{"formula": "amorphous indium-gallium oxide (1:1 In:Ga)", "case": "Ga atom (bonded to 6 O; 3.34 Å from the defect) at interstitial H (charge +1; as a hydroxyl; nearest metals Ga at 2.5 Å, In at 2.6 Å, In at 2.9 Å, Ga at 3.1 Å and Ga at 3.2 Å)", "xc": "LAK on r2SCAN geometries", "remark": "such values missed their lab check; a learned potential made the glass", "⁷¹Ga NMR quadrupolar coupling parameter C_Q [MHz]": -25.8}
{"formula": "amorphous indium-gallium oxide (1:2 In:Ga)", "case": "Ga atom (bonded to 4 O at 1.82 to 1.89 Å), defect-free, quenched sample 5", "xc": "r2SCAN with semicore states", "remark": "such values missed their lab check; a learned potential made the glass", "⁷¹Ga NMR quadrupolar coupling parameter C_Q [MHz]": -17.0}